orthorhombic CoCu5Pd3Pt [Pmm2] was studied in HSE06, where its magnetic moment equals 0.24 μB per atom. Rh2CoAl3 [P4/mmm] was studied in r²SCAN, where its ΔHf equals -0.97 eV per atom. rhombohedral Cu7W6 [R-3m] (uniaxial [1-100] strain of +3%, laterally clamped) was studied in r²SCAN, where its mean nearest-neighbour distance equals 2.494 Å, its shortest W–neighbor distance in the first coordination shell equals 2.441 Å and its longest W–neighbour distance in the first coordination sphere equals 3.109 Å. Within r²SCAN, hexagonal Co4NiPd [P-6m2] is found to have a mean atomic volume of 11.5 Å3/atom.